DFT results

[r²SCAN] (010)-oriented Y₂FeNiGe₄ surface in Amm2, 6.1 Å film (remark: doubtful: the cells may differ in a second way, such as a distortion that only some of them made, so their differences needn't come from the stated change): E_surf = 1.16 J/m^2
[r²SCAN] Ti4FeRh in P4/mmm, (110) surface, 8.5 Å film: E_surf = 2.19 J/m^2
[PBEsol] (110)-oriented CsCl-type ErZn surface, 5.0 Å film: E_surf = 1.09 J/m^2
[r²SCAN] (101̄0)-oriented LaVN₂ surface in P3₁21, 11.2 Å film (remark: doubtful: it includes the strain energy of another functional's geometry): E_surf = 1.37 J/m^2
[r²SCAN] (100)-oriented MnFe₃ surface in I4/mmm, 6.9 Å film (remark: doubtful: it includes the strain energy of another functional's geometry): E_surf = 1.60 J/m^2
[r²SCAN] Sr2NiO3Cl in P4/nmm, (100) surface, 5.7 Å film: E_surf = 0.98 J/m^2
[r2SCAN+rVV10] TiCoP in Pnma, (001) surface, 13.5 Å film: E_surf = 3.13 J/m^2
[LDA] (112̄0)-oriented LiNbO3-type MgTiO₃ surface in R3c, 5.1 Å film (remark: doubtful: it includes the strain energy of another functional's geometry): E_surf = 1.50 J/m^2
[r²SCAN] (010)-oriented TlF₃ surface in Pnma, 10.6 Å film: E_surf = 0.31 J/m^2
[HSE06] Fe2PdNi6 in C2/m, (001) surface, 7.1 Å film (remark: doubtful: it includes the strain energy of another functional's geometry): E_surf = 2.24 J/m^2
[LDA] FeAl6Si2 in P-62m, (10-10) surface, 11.5 Å film (remark: doubtful: it includes the strain energy of another functional's geometry): E_surf = 1.00 J/m^2
[HSE06] (001)-oriented Pd₃AsSe surface in C2/m, 12.8 Å film (remark: doubtful: it includes the strain energy of another functional's geometry): E_surf = 0.46 J/m^2
[r²SCAN] (101̄1)-oriented Pt₃Zn₂ surface in R3̄m, 9.7 Å film: E_surf = 1.75 J/m^2
[WC] (001)-oriented Y₂CuTe surface in Cmcm, 8.7 Å film (remark: doubtful: it includes the strain energy of another functional's geometry): E_surf = 1.16 J/m^2
[LDA] (110)-oriented Mg₂SeTe surface in P4/mmm, 8.6 Å film (remark: doubtful: it includes the strain energy of another functional's geometry): E_surf = 0.38 J/m^2
[PBEsol] Al4N3P in P3m1, (11-20) surface, 4.9 Å film: E_surf = 1.34 J/m^2